Within DFT-PBEsol, HfO₂ (polar orthorhombic Pca2₁) doped with Yb on 6.25% of the cation sublattice and charge-balanced by vacancies on 1.56% of O sites (fully relaxed, one Hf₃₀Yb₂O₆₃ SQS, uniform switching through the tetragonal P4_2/nmc structure) (remark: not checked against measurements; the tetragonal structure is distorted) is found to have a transition-state energy for polarization switching, relative to the initial polar state of 61.5 meV per formula unit, a reaction energy of polarization switching, E_final − E_initial, without dopant rearrangement of 11.7 meV per formula unit and a P_s along c (ΔP/2) of 50.0 μC/cm². Within DFT (r2SCAN), polar orthorhombic (Pca21) Hf0.5Zr0.5O2 with Ca on 3.12% of the cation sites and compensating vacancies on 1.56% of the O sites ((001) film at -2% biaxial strain, one quasi-random Zr16Hf15CaO63 cell, lowest unconstrained path found for polarization reversal in 32 formula units) (remark: not checked against measurements; the path passes a structure below both polar states) is found to have a transition-state energy for polarization switching, relative to the initial polar state of 29.4 meV per formula unit. polar orthorhombic (Pca21) HfO2 ((011) film at +2% biaxial strain, uniform polarization reversal with the polar and spacer layers swapping roles) was studied in HSE06 on r2SCAN+rVV10 geometries (remark: not checked against measurements), where its transition-state energy for polarization switching, relative to the initial polar state equals 73.0 meV per formula unit. Within r2SCAN+rVV10, B-substituted wurtzite GaN (16.7% cation-site substitution) (0 GPa, one Ga₄₀B₈N₄₈ quasirandom supercell, spatially uniform +P to −P switching through P6_3/mmc) (remark: not checked against measurements) is found to have a transition-state energy for polarization switching, relative to the initial polar state of 397.6 meV per formula unit and a reaction energy of polarization switching, E_final − E_initial, without dopant rearrangement of 4.0 meV per formula unit. polar orthorhombic (Pca21) HfO2 with Ba on 3.12% of the cation sites and compensating vacancies on 1.56% of the O sites ((001) film at +3% biaxial strain, one quasi-random Hf31BaO63 cell, uniform polarization reversal with oxygen crossing the cation planes, through Pbcm) was studied in DFT (LDA) (remark: not checked against measurements), where its transition-state energy for polarization switching, relative to the initial polar state equals 152.6 meV per formula unit, its reaction energy of polarization switching, E_final − E_initial, without dopant rearrangement equals -0.1 meV per formula unit and its P_s along c (ΔP/2) equals 68.6 μC/cm². ZrO₂:(Ga,Ta) in the polar Pca2₁ phase, on 6.25% and 6.25% of cation sites respectively (fully relaxed, one Zr₂₈Ga₂Ta₂O₆₄ SQS, uniform switching through the tetragonal P4_2/nmc structure) was studied in HSE06 on r2SCAN+rVV10 geometries (remark: not checked against measurements), where its transition-state energy for polarization switching, relative to the initial polar state equals 21.1 meV per formula unit. wurtzite Al0.67Sc0.33N with O on 12.5% of the anion sites and compensating vacancies on 4.17% of the cation sites (stress-free, one quasi-random Al30Sc16N42O6 cell, lowest unconstrained path found for polarization reversal in 48 formula units) was studied in HSE06 on r2SCAN+rVV10 geometries (remark: not checked against measurements), where its transition-state energy for polarization switching, relative to the initial polar state equals 64.7 meV per formula unit. AlN (wurtzite), Li content 4.17% and Ti content 8.33% of cation sites (0 GPa, one Al₄₂Ti₄Li₂N₄₈ quasirandom supercell, spatially uniform +P to −P switching through P6_3/mmc) was studied in r2SCAN+rVV10 (remark: not checked against measurements), where its transition-state energy for polarization switching, relative to the initial polar state equals 150.6 meV per formula unit, its reaction energy of polarization switching, E_final − E_initial, without dopant rearrangement equals -5.0 meV per formula unit and its P_s along c (ΔP/2) equals 131.1 μC/cm². wurtzite AlN with Sc on 50% of the cation sites (stress-free, one quasi-random Al24Sc24N48 cell, lowest unconstrained path found for polarization reversal in 48 formula units) was studied in HSE06 on r2SCAN+rVV10 geometries (remark: not checked against measurements; the saddle is unconfirmed), where its transition-state energy for polarization switching, relative to the initial polar state equals 12.2 meV per formula unit. HfO₂ (polar orthorhombic Pca2₁) doped with Ca on 3.12% of the cation sublattice and charge-balanced by vacancies on 1.56% of O sites ((001) film, +2% biaxial strain, Hf₃₁CaO₆₃ SQS cell, homogeneous polarization switching via Pbcm with O crossing the cation planes) was studied in HSE06 on r2SCAN+rVV10 geometries (remark: not checked against measurements), where its transition-state energy for polarization switching, relative to the initial polar state equals 202.5 meV per formula unit. Within HSE06 on r2SCAN+rVV10 geometries, Pca21-phase ZrO₂ with Mo on 6.25% and vacancies on 3.12% of the cation sites, the vacancies compensating the dopant charge (stress-free cell, one SQS of composition Zr₂₉Mo₂O₆₄, uniform +P to -P reversal, polar ↔ spacer layers) (remark: not checked against measurements; the saddle didn't fully converge; the band's highest image may be no saddle; may be too low, as this method's own top may lie elsewhere; another path to the same state is lower) is found to have a transition-state energy for polarization switching, relative to the initial polar state of 24.8 meV per formula unit. HfO₂:(La,W) in the polar Pca2₁ phase, on 12.5% and 6.25% of cation sites respectively (σ = 0, Hf₂₆La₄W₂O₆₄ SQS (one configuration), lowest path found for P reversal of 32 f.u., no constraint on the path) was studied in r2SCAN+rVV10 (remark: not checked against measurements; the saddle is unconfirmed; may be too low), where its transition-state energy for polarization switching, relative to the initial polar state equals 23.2 meV per formula unit. Y-substituted wurtzite GaN (8.33% cation-site substitution) ((0001) film, in-plane biaxial strain +2%, a single quasi-random Ga₄₄Y₄N₄₈ configuration, best (lowest) unconstrained path found for reversing P in 48 f.u.) was studied in DFT (LDA) (remark: not checked against measurements), where its transition-state energy for polarization switching, relative to the initial polar state equals 91.8 meV per formula unit. polar orthorhombic (Pca21) Hf0.5Zr0.5O2 with Ga on 6.25% of the cation sites and compensating vacancies on 1.56% of the O sites ((001) film at -2% biaxial strain, one quasi-random Hf15Zr15Ga2O63 cell, lowest unconstrained path found for polarization reversal in 32 formula units) was studied in DFT-PBEsol (remark: not checked against measurements; the path passes a structure below both polar states), where its transition-state energy for polarization switching, relative to the initial polar state equals 30.1 meV per formula unit. HfO₂:Zr in the polar orthorhombic phase at 75% cation substitution, the dopants filling adjacent (100) cation planes in turn (unstressed, Zr₂₄Hf₈O₆₄ simulation cell, polarization switching of 32 f.u. along the lowest unconstrained path identified) was studied in DFT-PBEsol (remark: not checked against measurements), where its transition-state energy for polarization switching, relative to the initial polar state equals 48.6 meV per formula unit. polar orthorhombic (Pca21) ZrO2 with Sb on 18.8% of the cation sites and compensating vacancies on 4.69% of the O sites (stress-free, one quasi-random Zr26Sb6O61 cell, lowest unconstrained path found for polarization reversal in 32 formula units) was studied in r2SCAN+rVV10 (remark: not checked against measurements), where its transition-state energy for polarization switching, relative to the initial polar state equals 69.9 meV per formula unit. Within HSE06 on r2SCAN+rVV10 geometries, wurtzite Al0.75Sc0.25N with Zn on 18.8% of the cation sites and compensating vacancies on 6.25% of the N sites (stress-free, one quasi-random Al27Sc12Zn9N45 cell, uniform polarization reversal through the layered hexagonal structure) (remark: not checked against measurements) is found to have a transition-state energy for polarization switching, relative to the initial polar state of 67.9 meV per formula unit. GaN (wurtzite), Zn content 25% and Si content 25% of cation sites (σ = 0, Ga₂₄Zn₁₂Si₁₂N₄₈ SQS (one configuration), lowest path found for P reversal of 48 f.u., no constraint on the path) was studied in DFT (r2SCAN) (remark: not checked against measurements), where its transition-state energy for polarization switching, relative to the initial polar state equals 106.4 meV per formula unit. Within DFT (r2SCAN), La–Gd co-doped polar o-phase ZrO₂ (Pca2_1) with La on 3.12% and Gd on 3.12% of cation sites, compensated by vacancies on 1.56% of O sites (fully relaxed, one Zr₃₀LaGdO₆₃ SQS, uniform switching through the tetragonal P4_2/nmc structure) (remark: not checked against measurements) is found to have a transition-state energy for polarization switching, relative to the initial polar state of 35.9 meV per formula unit, a reaction energy of polarization switching, E_final − E_initial, without dopant rearrangement of 25.9 meV per formula unit and a P_s along c (ΔP/2) of 45.4 μC/cm². Within HSE06 on r2SCAN+rVV10 geometries, ZrO₂ (polar orthorhombic Pca2₁) doped with Mn on 6.25% of the cation sublattice and charge-balanced by vacancies on 3.12% of O sites (stress-free cell, one SQS of composition Zr₃₀Mn₂O₆₂, uniform +P to -P reversal, polar ↔ spacer layers) (remark: not checked against measurements) is found to have a transition-state energy for polarization switching, relative to the initial polar state of 45.8 meV per formula unit. Within DFT (LDA), polar orthorhombic Hf₀.₅Zr₀.₅O₂ (space group Pca2₁) ((001) film, -1% biaxial strain, Hf₁₆Zr₁₆O₆₄ SQS cell, homogeneous polarization switching via Pbcm with O crossing the cation planes) (remark: not checked against measurements) is found to have a transition-state energy for polarization switching, relative to the initial polar state of 153.1 meV per formula unit and a P_s along c (ΔP/2) of 66.5 μC/cm². polar orthorhombic (Pca21) Hf0.5Zr0.5O2 with V on 12.5% of the cation sites and compensating vacancies on 3.12% of the cation sites (stress-free, one quasi-random Zr14Hf13V4O64 cell, lowest unconstrained path found for polarization reversal in 32 formula units) was studied in DFT-PBEsol (remark: not checked against measurements), where its transition-state energy for polarization switching, relative to the initial polar state equals 31.8 meV per formula unit. Within HSE06 on r2SCAN+rVV10 geometries, wurtzite GaN with Zn on 8.33% of the cation sites and Ti on 8.33% of the cation sites (stress-free, one quasi-random Ga40Zn4Ti4N48 cell, lowest unconstrained path found for polarization reversal in 48 formula units) (remark: not checked against measurements) is found to have a transition-state energy for polarization switching, relative to the initial polar state of 95.1 meV per formula unit. vacancy-compensated 12.5 cation% Al-doped HfO₂ in the polar Pca21 structure (3.12% of O sites vacant, dopants grouped on neighbouring cation sites) (unstressed, Hf₂₈Al₄O₆₂ simulation cell, polarization switching of 32 f.u. along the lowest unconstrained path identified) was studied in DFT-PBEsol (remark: not checked against measurements), where its transition-state energy for polarization switching, relative to the initial polar state equals 46.5 meV per formula unit.